crystal & system & theory & remark & Cu 2p3/2 core-level binding energy relative to E$_{F}$ (calibrated against one experimental peak) [eV] & ΔBE(Cu 2p3/2) vs. the substrate peak [eV] \\
\hline
pristine Cu(111) & surface Cu atom (bonded to H and 9 Cu, and to Al of the adsorbate; 0.1 Å above the adsorbate-free surface's top heavy atom; one of 2 alike) beside reacted AlH3(NMe3) (split into C3H11AlN (on Cu) and H (on Cu)), coverage = 1.14/nm2 & PBEsol ΔSCF on r2SCAN+rVV10 geometries & its lab check passed, but had no case like this; other products may be lower & 933.14 & 0.33 \\